Simulation summary

Formula  Symmetry  Case  Method  Result
Cu2Al  -  thin (10-10)-oriented layer, ~11 Å thick ({211} of the parent cubic lattice), outermost Al replaced by Pt  HSE06 hybrid DFT  average DOS within approximately ±0.2 eV of the Fermi level 0.264 states/eV per atom
NbW2Mo3  Cmmm  -  GGA-PBEsol  average DOS within approximately ±0.2 eV of the Fermi level 0.480 states/eV per atom; Hill shear modulus 126.4 GPa; Hill Young's modulus EH 329.1 GPa; ν (Hill average) 0.302; polycrystalline P-wave velocity 5.824 km s⁻¹; transverse elastic wave velocity in the polycrystal 3.101 km s⁻¹
WRu2Zn  P4/mmm  -  vdW-DF3-opt1  average DOS within approximately ±0.2 eV of the Fermi level 0.532 states/eV per atom; average electron speed at the Fermi level 3.848 10⁵ m/s
CoPt3Ni2 (100) surface  C2/m  film 19.4 angstroms in thickness  rev-vdW-DF2  average DOS within approximately ±0.2 eV of the Fermi level 1.405 states/eV per atom; DOS spin polarization near EF -60.72 %; largest on-site spin moment 1.935 μ_B
MoPt2Si2Ge (110) surface  Pmc2_1  film 9.8 angstroms in thickness  HSE06 hybrid DFT  average DOS within approximately ±0.2 eV of the Fermi level 0.272 states/eV per atom
Ti6CoCu5 (010) surface  Cmm2  film 12.9 angstroms in thickness  HSE06 hybrid DFT  average DOS within approximately ±0.2 eV of the Fermi level 0.480 states/eV per atom
CaLaInGa  F-43m  -  HSE06 hybrid DFT  average DOS within approximately ±0.2 eV of the Fermi level 0.556 states/eV per atom; average electron speed at the Fermi level 6.584 10⁵ m/s
ZrNi2Al5  I4/mmm  -  HSE06 hybrid DFT  average DOS within approximately ±0.2 eV of the Fermi level 0.235 states/eV per atom